Simulation summary

| Formula | Symmetry | Method | Electron effective mass along b [m_0] | m$_e$* (7° from [10$\bar{1}$]) [m_0] | m$_e$* (4° from [101]) [m_0] |
|---|---|---|---|---|---|
| Na1 O8 P3 | C2/m, no. 12 | r²SCAN | 0.44 | 1.2 | 1.3 |